With DFT-LDA, we obtain for BaZrN$_{2}$ [R-3m] (remark: without LO-TO splitting) an ω$_{max}$(Γ) of 577 1/cm.